Crystal  Space group  Case  Method  Remark  Result
reaction Rh(acac)(CO)2* + O* → Rh(CO)2* + CH3C(O)2CHC(CH3)O* on Rh(211)  -  acac: acetylacetonate  RPBE//rev-vdW-DF2  -  E_act vs. separately adsorbed reactants 2.12 eV
Al-terminated Al3Ti(110): AlH2(N(CH3)3)* -> AlH(N(CH3)3)* + H*  -  -  rev-vdW-DF2  this method puts whole depositions too far uphill  reaction energy with each species adsorbed separately 0.18 eV
AlSb  F-43m, #216  Shockley partial of 30° character, Burgers vector 1/6⟨112⟩, line along ⟨110⟩, glide plane (111), core structure: glide set, with its core atoms paired along the line, dipole array with cores 21 Å apart  HSE06 on r²SCAN geometries  not checked against measurements  total energy per unit length of dislocation line, E_core + Eel + ESF, Al/Sb core average 0.319 eV/Å
formation of cyclo[CH2CH2CH2CH2CH2CH]* and H* from cyclo[CH2CH2CH2CH2CH2CH2]* on the Ru(10-11) facet  -  -  RPBE//rev-vdW-DF2  not checked against measurements  reaction energy with each species adsorbed separately 0.28 eV
gas-phase reaction SiH3(NMe2) → SiH4 + MeN=CH2  -  -  ωB97M-V//PBE0-D3(BJ)  not checked against measurements  ΔH‡_298K for a single step 327.4 kJ/mol; ΔG‡ (298 K, 1 bar), one step 328 kJ/mol; ΔG‡ (500 K, 1 bar), one step 329 kJ/mol; ΔG‡ (700 K, 1 bar), one step 330 kJ/mol
NMe3 adsorbed on Co(0001), with a full layer of H in fcc hollows  -  coverage 1.19 per nm², intact  rev-vdW-DF2  not checked against measurements; at best metastable, as a reacted form is lower in r2SCAN+rVV10  ΔE_ads (negative means binding) -0.52 eV
In-Ga-Zn oxide (amorphous, 10:1:1 metal atomic ratio)  -  In atom (bonded to 6 O; 3.12 Å from the defect) at interstitial H (charge -1; as a hydroxyl; nearest metals In at 2.6 Å, Ga at 2.6 Å, Ga at 2.8 Å, In at 2.8 Å and In at 3.1 Å)  r2SCAN  such values missed their lab check, which had only other elements; a learned potential made the glass; it may ionize in a larger cell; metals trap two of the electrons, and in HSE06 such forms are almost never as stable as charge +1; includes a lasting rearrangement of the glass  ¹¹⁵In C_Q 132 MHz; quadrupolar asymmetry parameter ηQ 0.64
Pca2_1 ZrO2:Sc with 6.25% Sc on the cation sublattice and 1.56% compensating plus 3.12% uncompensated V_O on the O sublattice  -  stress-free, one quasi-random Zr30Sc2O61 cell  PBEsol  not checked against measurements  mean static dielectric constant at fixed strain 26.9; mean optical dielectric constant 6.02; static dielectric constant for E ∥ a (long axis), clamped cell 22.7; static dielectric constant along b at fixed strain 28.0; ε33^S (static, polar axis c) 30.0
Si(100)-(2×1):Cl with one Cl per dimer Si atom  -  one impact of a neutral 35 eV Ar atom, incident along the normal, aimed at a point 0.1 Å from the highest Si atom, on a line that passes 0.75 Å from Cl 1.9 Å above the top and 0.10 Å from Si at the top, slab at 0 K  PBEsol on r²SCAN geometries  not checked against measurements; one trajectory, not a mean  net energy change of the relaxed slab plus any departed species at rest, relative to the pristine slab and the free projectile 4.00 eV
AbC BaC-stacked antiparallel heterobilayer of HfS2 on ZrS2  -  sites lettered from the bottom, anions in capitals, strained to a common lattice  r²SCAN+rVV10  not checked against measurements  calculated E_gap 1.41 eV
CCH2CH2CCCH2CHC* → CH2CCCH2CHC* + CH2C* on Ir(211)  -  -  harmonic transition-state theory on RPBE//rev-vdW-DF2  -  log10 of the forward rate constant in s⁻¹ at 200 °C -3.8; log10 of the forward rate constant in s⁻¹ at 300 °C -0.7; log10 of the forward rate constant in s⁻¹ at 400 °C 1.6; 300 °C reverse rate constant per site at unit coverages, log10(k/s⁻¹) -0.3
Al(CH3)Cp adsorbed on Al-terminated γ-TiAl(110)  -  -  RPBE//rev-vdW-DF2  the same calculation in rev-vdW-DF2 missed its lab check  formation energy referenced to solid Al and gas-phase CH4 and H2 6.88 eV
fcc Au  -  Nb_Au  PBEsol  this method missed its lab check  one third of the trace of the isotropic elastic dipole tensor, Tr(P)/3 (positive if the defect expands the lattice) 0.7 eV
a-InGaO (In:Ga = 2:1)  -  O atom (bonded to 2 In and 1 Ga; 1.59 Å from the defect) at an O vacancy holding two H (charge +2; as one H on metal and a hydroxyl; the missing O was bonded to 4 In; nearest metals In at 2.1 Å, In at 2.2 Å, In at 2.3 Å, In at 2.6 Å and In at 3.6 Å)  LAK on r²SCAN geometries  such values missed their lab check; a learned potential made the glass  oxygen-17 quadrupolar coupling C_Q -2.77 MHz
In-Ga-Zn oxide (amorphous, 1:3:6 metal atomic ratio)  -  In atom (neighbours O at 2.03, 2.05, 2.09 and 2.17 Å; nearest metal Zn at 3.01 Å; 3.83 Å from the defect) at an O vacancy (charge +1; the missing O was bonded to 1 In, 1 Ga and 1 Zn; nearest metals In at 2.1 Å, Ga at 2.2 Å, Zn at 2.4 Å, Zn at 3.2 Å and Ga at 3.2 Å)  LAK on r²SCAN geometries  not checked against measurements; a learned potential made the glass; it may ionize in a larger cell; the isotropic part lacks core polarization; this form is never the stable one in HSE06  ¹¹⁵In isotropic hyperfine coupling constant 172 MHz; ¹¹⁵In hyperfine coupling tensor principal component (smallest in magnitude) 170 MHz; second-strongest principal hyperfine coupling to the indium-115 nucleus 170 MHz; principal ¹¹⁵In hyperfine coupling constant of greatest magnitude 176 MHz
the gas-phase dissociative ionization e⁻ + P(NMe2)2 → P(NMe2) + NMe2⁺ + 2 e⁻  -  -  CCSD(T)//ωB97X-D3(BJ)  not checked against measurements; spin-contaminated; a ground state's spin is unsure; the ion is taken intact, though it has a lower isomer  0 K thermochemical threshold energy 11.70 eV
bare Cu(111)  -  reaction Hf(NMe2)4 → C8H23HfN4* + H* (by C-H scission; Hf(NMe2)4 = tetrakis(dimethylamido)hafnium) at a full inhibitor layer of methanesulfonic acid (bound by MeSO3H → CH3SO3* + ½ H2; 5.4 per nm²), less one molecule per cell,, 1.48 nm² cell, gas at 10 Pa  transition-state theory on r²SCAN+rVV10  not checked against measurements; an unconfirmed saddle; the inhibitors move aside, over an unknown barrier; the reference layer relaxed to a lower form; with estimated vibrations  Arrhenius activation energy of the surface reaction starting from the adsorbed state at 250 °C 0.38 eV; log10 of the pre-exponential factor for the reaction from the adsorbed state in s⁻¹ at 250 °C 13.1; log10(k/s⁻¹) from the adsorbed state at 250 °C 9.5; base-10 logarithm of the reverse rate coefficient in s⁻¹ at 250 °C 4.4; log10 of the reactive sticking coefficient at 250 °C -1.6
Au3In  Pmmn  r2SCAN structure, axes a < c < b  PBEsol  -  ballistic conductance per unit area across the (111) plane 0.800 ×10¹⁵ S/m²
SrTiO3 perovskite  -  (110) film at +2% biaxial strain, space group Cc  DD-PBE0 on r²SCAN+rVV10 geometries  not checked against measurements  calculated E_gap 3.68 eV
electron-induced ion-pair dissociation of gaseous Co2(CO)8 into Co(CO)4⁺ and Co(CO)4⁻  -  -  B2GP-PLYP-D3(BJ)//ωB97X-D3(BJ)  not checked against measurements; a ground state's spin is unsure  0 K thermochemical threshold energy 5.46 eV
hydroxylated rutile SnO2(110), with 4.7 terminal OH and 4.7 bridging OH per nm², after adsorbing 4.7 HCl per nm²  -  1.29 nm² cell  r²SCAN+rVV10  sensitive to the slab's thickness  average Bader charge on added H atoms coordinated to 1 O 0.62 e; average H-O distance for added H with 1 bonded O neighbors 0.979 angstrom
second intermediate in the aqueous cleavage of the Si-Si bond of Si(SiH3)2(OH)-SiH3 (a cluster model of silicon) by water  -  4 further explicit waters, in pure water, associative path; at this point: adduct  ωB97M-V/SMD//B3LYP-D4  -  Si(central)–Si(leaving) Wiberg index 0.82; q_IAO(central Si) 0.71 e; IAO-derived partial atomic charge on the Si being displaced 0.20 e
the gas-phase ion-pair formation e⁻ + POBr2 → POBr⁺ + Br⁻ + e⁻  -  -  B2GP-PLYP-D3(BJ)//ωB97X-D3(BJ)  not checked against measurements  0 K thermochemical threshold energy 8.43 eV
otherwise H-covered 4H-SiC(000-1) with bilayer steps  -  reaction SiH2(g) + CH3* → CH2(SiH3)* (insertion in a surface bond) at a surface Si atom at a step's edge, a neighbouring Si bears H, 2.62 nm² cell  transition-state theory on ωB97M-V//r²SCAN+rVV10 with a CCSD(T) cluster correction  not checked against measurements; a structure isn't fully relaxed  log10 of the reaction rate per free site in s⁻¹ from the gas at 1 Torr and 1100 °C -0.2; log10 of the reaction rate per free site in s⁻¹ from the gas at 1 Torr and 1350 °C 0.3; log10 of the reaction rate per free site in s⁻¹ from the gas at 1 Torr and 1600 °C 0.7